Crystal & Symmetry & Case & Theory & Remark & Net spin on the atom (in its Voronoi cell) [electrons] \\
\hline
diamond-cubic Ge & Fd-3m & B on Ge's site next to a vacancy of Ge, at the measured lattice, charge 0, spin 1/2, about Cs symmetry, nucleus: Ge with 4 Ge at 2.45 to 2.46 Å, 6.26 Å from the atom with the most spin, mean of 2 alike & r2SCAN on HSE06 geometries & sensitive to the k-mesh & 0.020 \\